{"compound": "PF adsorbed on Rh(211)", "method": "r²SCAN+rVV10//rev-vdW-DF2", "remark": "the same calculation in rev-vdW-DF2 missed its lab check; the slab's lower magnetic state isn't used", "ΔE_form with HF, PH3 and H2 gases as the energy reference [eV]": -3.74}
{"compound": "otherwise Cl-covered Si(001)-2×1 with rebonded SB steps", "system": "reaction H* + H* → H2(g) (recombinative desorption) at two neighbouring rebonded atoms at a step's foot (Si-H and Si-H), 4.73 nm² cell", "method": "RPBE//r²SCAN+rVV10", "remark": "r2SCAN+rVV10 missed its lab check on barriers", "forward activation energy [eV]": 2.15, "backward barrier from the adsorbed products [eV]": 0.02, "Ea,overall incl. desorption (largest energy increase from any state to a later one) [eV]": 2.15}
{"compound": "surface step Al(C2H5)2* + RhCl(PF3)2* → Al(C2H5)2Cl* + Rh(PF3)2* on the Al/Rh-terminated (110) face of RhAl", "method": "r²SCAN+rVV10//rev-vdW-DF2", "remark": "the same calculation in rev-vdW-DF2 missed its lab check; only an estimate, as no saddle converged", "activation barrier from reactants adsorbed at infinite separation [eV]": 0.56}
{"compound": "the second transition state in the aqueous cleavage of the Si-H bond of Si(AsH2)(SiH3)(OH)-H (a cluster model of silicon with arsenic) by water", "system": "3 further explicit waters, in pure water, associative path; at this point: Si-H breaks and H transfer", "method": "B3LYP-D4/C-PCM", "r(Si–H_leaving) [Å]": 1.778, "imaginary frequency (absolute value) [cm^-1]": 950}
{"compound": "amorphous In-Ga-Zn-O (In:Ga:Zn = 2:1:1)", "system": "O atom (bonded to 1 In, 1 Ga and 1 Zn at 1.84 to 2.09 Å), defect-free, quenched sample 3", "method": "LAK on r²SCAN geometries", "remark": "such values missed their lab check; a learned potential made the glass", "NQCC C_Q for ¹⁷O [MHz]": 5.25}
{"compound": "abstraction reaction AlCl3 + SiCl3 → AlCl2 + SiCl4 in the gas phase", "method": "transition-state theory with Eckart tunneling on CCSD(T)//ωB97X-D3(BJ)", "remark": "this method's rates of abstraction were about tenfold off measurements", "log₁₀ of the rate coefficient in cm³ molecule⁻¹ s⁻¹ at 100 °C in the high-pressure limit": -21.5, "log₁₀ of the rate coefficient in cm³ molecule⁻¹ s⁻¹ at 200 °C in the high-pressure limit": -20.2, "log₁₀ of the rate coefficient in cm³ molecule⁻¹ s⁻¹ at 300 °C in the high-pressure limit": -19.3, "log₁₀ of the rate coefficient in cm³ molecule⁻¹ s⁻¹ at 400 °C in the high-pressure limit": -18.6}
{"compound": "0°-aligned GaSe bilayer with one layer shifting laterally from AbbA BccB to AbbA CaaC registry", "system": "sites lettered from the bottom, anions in capitals", "method": "DFT-LDA", "remark": "not checked against measurements", "energy per unit length of a shear soliton (FK model) [eV/nm]": 0.703, "tensile domain wall energy (Frenkel-Kontorova model) [eV/nm]": 1.137, "tensile soliton width (Frenkel-Kontorova model) [nm]": 6.85}
{"compound": "amorphous HfF4", "system": "reaction HfI3* + F* → Hf vacancy + HfFI3(g) at a top Hf atom (originally bonded to 6 F), 1.39 nm² cell", "method": "rev-vdW-DF2//r²SCAN+rVV10", "remark": "not checked against measurements; a state may be metastable; one site of one small amorphous model", "ΔE_des of the etch product [eV]": 1.82}
{"compound": "gaseous Ta(OMe)⁻", "system": "quartet, anion of: methoxotantalum", "method": "ωB97X-D3(BJ)", "Ta Hirshfeld charge [e]": -0.64, "Hirshfeld charge on the methoxy ligand [e]": -0.36, "Hirshfeld spin on Ta": 2.94, "Hirshfeld spin population on the methoxy ligand": 0.07}
{"compound": "SiH4 on unpassivated GaAs(110)", "system": "coverage 0.74 per nm², intact", "method": "rev-vdW-DF2//r²SCAN+rVV10", "remark": "the same calculation in r2SCAN+rVV10 missed its lab check", "energy of adsorption, negative when adsorption is favorable [eV]": -0.29}
{"compound": "amorphous In-Ga-Zn-O (In:Ga:Zn = 4:2:3)", "system": "O atom (bonded to 2 In and 1 Zn; 3.82 Å from the defect) at an O vacancy (charge +2; the missing O was bonded to 1 In, 1 Ga and 2 Zn; nearest metals Zn at 2.1 Å, In at 2.5 Å, Ga at 2.6 Å, Zn at 2.7 Å and Zn at 3.5 Å)", "method": "DFT (r2SCAN)", "remark": "such values missed their lab check; a learned potential made the glass; includes a lasting rearrangement of the glass", "NQCC C_Q for ¹⁷O [MHz]": 5.27, "asymmetry parameter η of the electric field gradient tensor": 0.58}
{"compound": "monoclinic Al13Ru4", "space_group": "C2/m", "method": "rev-vdW-DF2", "ΔEf [eV per atom]": -0.51}
{"compound": "HF-induced Si–O bond scission in Si(OSiH3)(CH3)2–OSiH3 (low-k OSG cluster model) in water", "system": "3 further explicit waters, etchant at 1 mol/L, associative path", "method": "r²SCAN-D4/SMD//B3LYP-D4", "remark": "this method missed its lab check; the change with temperature is unreliable", "log10 of the Eyring rate constant per bond (s⁻¹) at 80 °C and 1 M etchant": -1.0}
{"compound": "amorphous Ga-Zn oxide (Ga:Zn = 1:5)", "system": "O atom (bonded to 1 Ga and 2 Zn; 2.97 Å from the defect) at an O vacancy holding one H (charge +1; as H on metal; the missing O was bonded to 4 Zn; nearest metals Zn at 1.8 Å, Zn at 1.9 Å, Zn at 1.9 Å, Zn at 2.7 Å and Ga at 3.8 Å)", "method": "DFT (r2SCAN)", "remark": "not checked against measurements; a learned potential made the glass; without the cell's charged background, about 0.2 eV higher per unit of positive charge; with the core hole its sign may differ", "O 1s XPS binding energy shift (initial-state approximation) referenced to the mean of all O sites in the defect-free film [eV]": 0.05, "O 1s binding energy shift without final-state effects, relative to the same atom in the absence of the defect [eV]": 0.17}
{"compound": "aqueous [CdF2(OH)(H2O)]⁻", "system": "distorted tetrahedral, singlet", "method": "B3LYP-D4/C-PCM with no outer waters", "Cd–F bond distance [Å]": 2.140, "length of the Cd–O(H) bond [Å]": 2.125, "Cd–Ow bond distance [Å]": 2.399}
{"compound": "rutile MgF2", "system": "point defect O(F), in the growth that favours it most, with chemical potentials relative to the elements of -1.1 eV for O and -3.34 eV for F", "method": "r²SCAN with HSE06 band edges", "remark": "not checked against measurements", "formation energy at the VBM for charge state +1 [eV]": 0.32, "formation energy at the VBM for charge state 0 [eV]": 1.72, "formation energy at the VBM for charge state -1 [eV]": 6.88, "E_form (EF at midgap) [eV]": 1.72}
{"compound": "hydrogenated a-SiCN containing 39 atom % H (Si36N22C28H54 supercell)", "system": "reaction Si-CH3 + H2S → Si-SH + CH4 of one molecule with one Si-CH3 bond, at one 1.85 Å bond picked as typical, with the attacked Si bonded to 1 H, 2 N and 1 C, and the leaving C to 3 H and 1 Si at angles of 110°, 111° and 111° to the bond", "method": "r²SCAN+rVV10", "remark": "barely checked against measurements; the glass is a bond-switching model; probably about 0.2 eV too low, to judge by coupled cluster on molecules", "ΔE‡ (relative to the separated gas molecule and glass) [eV]": 2.05, "ETS − E(lowest state of the molecule beside the bond) [eV]": 2.52}
{"compound": "gas-phase dissociation 4-FC6H4NH2 → C6H4F (SMILES Fc1cc[c]cc1) + NH2", "system": "parent molecule: 4-fluoroaniline", "method": "CCSD(T)//ωB97X-D3(BJ)", "remark": "not checked against measurements", "bond dissociation energy D_0 [eV]": 4.39}
{"compound": "gas-phase reaction Ir(C5Me5)(C2H4)2 → Ir(C2H4)2 + C5Me5", "method": "a collision-limit estimate on ωB97M-V//PBE0-D3(BJ)", "remark": "not checked against measurements", "maximum possible log10 k∞ at 200 °C, k∞ in s⁻¹": -18.4, "maximum possible log10 k∞ at 300 °C, k∞ in s⁻¹": -11.5, "maximum possible log10 k∞ at 400 °C, k∞ in s⁻¹": -6.7}
{"compound": "gas-phase reaction cyclo[C(CH2CH3)(SiI3)CHCHCHCH] → cyclo[C(CHCH3)CHCHCHCH] + SiHI3", "method": "transition-state theory on ωB97M-V//PBE0-D3(BJ) with Lindemann falloff", "remark": "this method missed its lab check on main-group rates", "log10 of the first-order rate constant in s⁻¹ at 300 °C under 100 Pa of N2": -13.8}
{"compound": "gaseous WF5(NCO)⁻", "system": "doublet, anion of: pentafluoro(isocyanato)tungsten", "method": "ωB97X-D3(BJ)", "W Hirshfeld charge [e]": 0.72, "least positive Hirshfeld partial charge among the fluorine atoms [e]": -0.29, "maximum Hirshfeld partial charge among the F atoms [e]": -0.22, "Hirshfeld charge on the isocyanato ligand [e]": -0.42, "Hirshfeld spin on W": 0.76, "minimum Hirshfeld spin population on any F atom": 0.00}
{"compound": "orthorhombic RhSi", "space_group": "Pnma", "system": "vacancies created by randomly removing Rh atoms, 3.0 per 100 lattice sites, or 6% of the Rh sites", "method": "LDA on PBEsol geometries", "density of states at the Fermi level [states/(eV atom)]": 0.32}
{"compound": "F_i defect in amorphous In-Ga-Zn oxide, cation ratio In:Ga:Zn = 3:1:2", "system": "charge -1, as a fluoride ion, with F bonded to Ga at 2.06 Å, In at 2.07 Å, Zn at 2.35 Å", "method": "DFT (r2SCAN)", "remark": "a learned potential made the glass", "highest harmonic vibrational frequency of the defect atoms (host fixed) [cm^-1]": 494, "Bader charge on that F atom [e]": -0.81}
{"compound": "α-cristobalite SiO2(101) with 4.9 single silanols per nm²", "system": "C atom (bonded to 3 H and C; one of 2 alike) of intact adsorbed Mg(EtCp)2, coverage 0.61 per nm²", "method": "r²SCAN on r²SCAN+rVV10 geometries", "Bader charge on C in the ground state [e]": 0.06, "Bader charge of C with the core hole (hole charge included) [e]": -1.09, "ΔN_Bader of the adsorbate (core-hole state minus ground state, overestimates charge transfer)": 0.04, "range (max − min) of C 1s shifts over like atoms in the initial-state approximation [eV]": 0.07}